Simulation summary

r²SCAN+rVV10 predicts that H2 adsorbed on a full inhibitor layer of butylphosphonic acid (bound by BuPO3H2 + OH* → PC4H10O3* + H2O; 4.5 per nm²) on hydroxylated monoclinic ZrO₂(-111) facet bearing 4.5 bridging OH groups per square nanometer (1.33 nm² surface unit cell) (remark: the reference surface relaxed to a lower form) has a minimum distance between hydrogen atoms of the molecule and surface hydrogen atoms of 2.65 Å and a net Bader charge of the adsorbed molecule of 0.00 e. HISS gives substitutional F on the O site in amorphous In-Ga-O (In:Ga = 1:2) (on a threefold O site with Ga neighbors at 1.88, 1.91 and 1.95 Å in the pristine host, Fermi energy at the conduction band edge, with respect to ½F₂ and ½O₂) (remark: a learned potential made the glass; not checked against measurements; one site in one model) an E_form, charge state +1 of -0.03 eV and an E_form, charge state -1 of 0.94 eV. HSE06-D3(BJ) on r²SCAN+rVV10 geometries gives Rh^h-stacked bilayer MoSe₂ (AbA AbA) (+1% in-plane biaxial strain, sites labeled bottom to top, uppercase for anions and lowercase for cations) (remark: not checked against measurements; sensitive to the layer spacing, which this method didn't relax) an E − E(AbA BcB) of 139.44 meV per unit cell. HSE06 on r²SCAN geometries predicts that cubic CaF₂ (No. 225) (fluorite structure, uniaxial tension along [110], all other stress components relaxed) (remark: the same calculation in r2SCAN missed its lab check; in r2SCAN an instability sets in before the peak) has a theoretical tensile strength (estimated at the strain of the r2SCAN stress peak) of 11.1 GPa. PBEsol (partly with r²SCAN force constants) + T-matrix and Boltzmann transport predicts that Au on a lattice site in cubic C (No. 227) (charge state 0, 3 unpaired spins, defect concentration 1e20 cm⁻³) (remark: the same calculation in r2SCAN missed its lab check; leaves out scattering by the defect's spin or reorientation; from a small supercell, whose images affect the defect strongly) has a mean phonon-defect scattering rate τ⁻¹ at 4 THz from the force-constant perturbation VK alone of 0.24 ns⁻¹, a mean phonon-defect scattering rate τ⁻¹ at 6 THz from the force-constant perturbation VK alone of 1.3 ns⁻¹, a mean phonon-defect scattering rate τ⁻¹ at 8 THz from the force-constant perturbation VK alone of 4.7 ns⁻¹, a mean phonon-defect scattering rate τ⁻¹ at 12 THz from the force-constant perturbation VK alone of 70 ns⁻¹, a mean phonon-defect scattering rate τ⁻¹ at 16 THz from the force-constant perturbation VK alone of 160 ns⁻¹ and a mean phonon-defect scattering rate τ⁻¹ at 24 THz from the force-constant perturbation VK alone of 97 ns⁻¹. HSE06//r²SCAN+rVV10 gives silicon (100) surface, initially bare with p(2×2) buckled dimers, with 10.2 × 10¹⁴ F atoms/cm² adsorbed (surface unit cell of 1.18 nm²) (remark: a rebuilt layer, which a real surface needn't reach; r2SCAN+rVV10 missed its lab check on level shifts) a shift of the vacuum level from the unmodified surface, relative to the potential deep in the slab of 1.41 eV. HSE06 on r²SCAN geometries predicts that an In atom (bonded to 6 O at 2.10 to 2.34 Å) in amorphous oxide with a metal composition of In:Ga:Zn = 1:3:6 (melt-quench model no. 1, without defects) (remark: such values missed their lab check, which had only other elements; a learned potential made the glass) has a QCC C_Q for In-115 of -172 MHz. r²SCAN+rVV10 predicts that rhodium cluster (2 atoms) on α-phase Al₂O₃(0001) (fluorinated, 15.3 μ-F per nm²) (putative global minimum, unreacted with the surface) (remark: this method missed its lab check) has a cluster binding energy per atom vs. separated adatoms on the surface (positive = bound) of 1.24 eV, an E_(N−1) + E1 − EN (adsorbed clusters and isolated adatom) of 2.49 eV, a formation energy per atom relative to the bulk metal of 4.35 eV and an average binding energy per atom of the supported cluster, free-atom reference (positive = bound) of 1.43 eV. ωB97M-V/SMD//B3LYP-D4 predicts that the Si–Si bond-breaking reaction between water and Si(GeH₃)(SiH₃)(OH)-SiH₃ (a cluster representing SiGe) under aqueous conditions (neat H₂O, direct path not via an adduct, 3 added explicit H₂O) (remark: this method missed its lab check) has a relative electronic energy of the pre-reactive complex (separated reactants set to zero) of -33.7 kJ mol⁻¹, an electronic energy of the first transition state relative to the separated reactants (Si-O forms, Si-Si breaks and H transfer) of 60.5 kJ/mol, a ΔE_elec(separated reactants → IM, bond cleaved, new group on the centre) of 54.7 kJ mol⁻¹, a TS2 electronic energy (H transfer, vs. free reactants) of 63.5 kJ mol⁻¹ and an Eel(product complex) − Eel(separated reactants) of -116.0 kJ mol⁻¹. r²SCAN ΔSCF on r²SCAN+rVV10 geometries gives a surface Ni atom (bonded to 6 Al and 4 Ni, and to C of the adsorbate; level with the adsorbate-free surface's top heavy atom) beside intact adsorbed CO on clean NiAl(110) surface (adsorbate coverage of 1.08 per nm²) (remark: its lab check passed, but had no case like this) a Ni 2p3/2 core-electron binding energy (CEBE) from EF on a scale anchored to one measured line of 853.71 eV, a Ni 2p3/2 binding energy shift relative to the substrate peak of 0.84 eV, a Ni 2p3/2 initial-state shift vs. the substrate line of 0.93 eV and a final-state component of the Ni 2p3/2 CLS (referenced to the substrate line) of -0.09 eV. ωB97X-D3(BJ) gives gaseous HfF(NH3) (name: amminefluorohafnium) a net Hirshfeld charge on the Hf atom of 0.07 e, a net Hirshfeld charge on the F atom of -0.30 e, a Hirshfeld charge on the NH3 ligand of 0.24 e, a Hirshfeld spin on Hf of 1.00, a Hirshfeld spin on F of 0.00 and a Hirshfeld spin population of the ammine ligand of 0.00. r²SCAN gives an In atom (bonded to 5 O; to 4 O without the defect; 3.94 Å from the defect) at an O vacancy holding one H (charge -1; as H on metal; the missing O was bonded to 1 In and 2 Zn; nearest metals In at 1.7 Å, Zn at 1.8 Å, Zn at 1.9 Å, Zn at 2.5 Å and Zn at 3.2 Å) in amorphous InGaZnO4 of low density (5.24 g/cm³) (remark: not checked against measurements; a learned potential made the glass; metals trap two of the electrons, and in HSE06 such forms are almost never as stable as charge +1; without the cell's charged background, about 0.2 eV higher per unit of positive charge; with the core hole its sign may differ) an initial-state In 1s core-level shift (CLS) from the mean In binding energy in the defect-free film of -0.04 eV and a change in the atom's initial-state In 1s binding energy on introducing the defect of -0.22 eV. HSE06 predicts that CsCl-type CaPd (No. 221) (r2SCAN-optimized geometry) has a ρλ at constant λ of 15.6 ×10⁻¹⁶ Ω m². r²SCAN ΔSCF on r²SCAN+rVV10 geometries gives a Si atom (in ClSi; bonded to Cl, and to 3 Ir of the surface) of reacted SiH3Cl (split into ClSi (on Ir) and 3 × H (on Ir)) on pristine iridium (111) substrate (adsorbate coverage of 0.98 per nm²) (remark: not checked against measurements; other products may be lower) a Si 2p3/2 XPS chemical shift vs. Si bonded to 3 H and Cl in the free SiH₃Cl molecule, corrected by adding the work function of the surface without the adsorbate of -2.12 eV, an initial-state part of the Si 2p3/2 shift (relative to Si bonded to 3 H and Cl in gaseous SiH3Cl, after adding the adsorbate-free surface's work function) of 1.53 eV and a final-state (screening) part of the Si 2p3/2 shift (relative to Si bonded to 3 H and Cl in gaseous SiH3Cl, after adding the adsorbate-free surface's work function) of -3.65 eV. harmonic transition-state theory on rev-vdW-DF2 gives dissociation of adsorbed SiHF into SiH* and F* on Si-terminated Mo₃Si(110) (remark: this method missed its lab check on barriers) a log10 of the rate constant of the forward reaction in s⁻¹ at 200 °C of 5.4, a log10 of the rate constant of the forward reaction in s⁻¹ at 300 °C of 6.7, a log10 of the rate constant of the forward reaction in s⁻¹ at 400 °C of 7.6 and a log10 of the reverse rate constant in s⁻¹ at 300 °C, per site at unit coverages of 7.7. r²SCAN-D4//ωB97X-D3(BJ) predicts that MoO₂Cl(NH₂) → MoO₂Cl + NH₂ (gas phase) (remark: not checked against measurements) has a BDE at 0 K of 3.92 eV. PBE0-D3(BJ)//ωB97X-D3(BJ) predicts that the gas-phase reaction Ir(CH₂CHCH₂)(CO)₃ + HCl → IrCl(CO)₃ + CH₃CHCH₂ (remark: the same calculation in ωB97M-V missed its lab check on activation energies; part of the path wasn't followed, so the barrier may be higher) has an enthalpy barrier at 298 K with respect to the free reactants on the singlet potential energy surface of 27.8 kJ mol⁻¹. r²SCAN+rVV10 on rescaled rev-vdW-DF2 geometries gives Ti in place of one Ni atom in the top plane of the ferromagnetic Ni(111) surface (remark: the same calculation in rev-vdW-DF2 missed its lab check on pure metals) a substitution energy of Ti for Ni relative to solid Ti and ferromagnetic bulk Ni of -1.10 eV and a seg. energy (ref. like site at depth 4.0 Å, negative favors this site) of 0.11 eV. PBEsol predicts that TiO₂ in the rutile structure ((110) film strained 50% of the way to the lattice of RhO2, space group Cmm2, the ideal rutile cell's axes a ≤ b) (remark: the same calculation in PBEsol on the r2SCAN+rVV10 structure missed its lab check) has an ε∞ along a of 7.43, a relative permittivity at optical frequencies for E ∥ b of 7.43 and a high-frequency dielectric constant along c of 8.40. ωB97M-V/SMD//B3LYP-D4 gives the aqueous cleavage of the Si-O bond of Si(OH)-O at a corner of the prism Si6O9, on the edge between its two triangles, whose other corners bear H (a cluster model of SiO2) by HF (explicit solvation by 3 further H2O, 1 mol dm⁻³ etchant, by an associative mechanism) (remark: this method missed its lab check; the change with temperature is unreliable) a Gibbs free energy of activation ΔG‡ at 80 °C for the greatest climb from the reactants or any previously reached minimum of 71.0 kJ mol⁻¹ and a log10 of the pseudo-first-order Eyring rate constant per bond in s⁻¹ at 80 °C and 1 mol/L etchant of 2.4. PBE0-D3(BJ) predicts that gaseous Zr(NMe2)3(dmae) (dmae: 2-dimethylaminoethoxo) has a minimum Zr-N distance from the central atom to a ligand of 2.069 Å, a longest Zr-N bond length, centre to ligand of 2.626 Å, a d(Zr-O), centre to ligand of 1.999 Å, a q(Zr) of the central atom, IAO of 1.45 e and a Q_Bader of the central Zr of 2.47 e. CCSD(T)//ωB97X-D3(BJ) gives the gas-phase electron-impact dissociative ionization IrI(CO) + e⁻ → CO⁺ + IrI + 2e⁻ (remark: not checked against measurements; a ground state's spin is unsure) a reaction threshold energy from thermochemistry at 0 K of 16.32 eV. RPBE//r²SCAN+rVV10 predicts that the etch step *Al + *OH + HBr(g) → *Al-Br + H2O(g) (HBr turning OH into H2O) on AlN(10-10) surface with one OH on every surface Al atom and one H on every surface N atom (0.93 nm² supercell) (remark: not checked against measurements; a barrierless path may exist; a higher saddle may lie on the way; the saddle covers only a later part of the step; the saddle covers only part of the step; the surface is metastable, as it has a lower form) has an Ea,rev (from adsorbed products) of 0.77 eV. harmonic transition-state theory on RPBE//rev-vdW-DF2 predicts that the reaction Rh(C2H4)2(Cp)* → Rh(cyclo[CCHCHCHCH])(C2H4)2* + H* on Rh(111) (remark: the reactant is unbound in this method, so this means little) has a log10 of the rate constant of the forward reaction in s⁻¹ at 200 °C of 8.0, a log10 of the rate constant of the forward reaction in s⁻¹ at 300 °C of 8.9 and a log10 of the rate constant of the forward reaction in s⁻¹ at 400 °C of 9.5.